amorphous InGaZnO₄ quenched at 270 K/ps, O atom (neighbours Ga at 1.85 Å (which has 4 O), Ga at 1.90 Å (4 O), Ga at 1.98 Å (5 O)), pristine, quenched model 6
functional: r2SCAN meta-GGA
remark: not checked against measurements; a learned potential made the glass
initial-state O 1s binding-energy shift (relative to its element's mean in the defect-free film): 0.06 eV